| Compound | Space group | Method | Mean atomic volume [Å³ per atom] |
|---|---|---|---|
| Cs16Ag8Sc7GaBr48 | Fm-3m | HSEsol | 32.1 |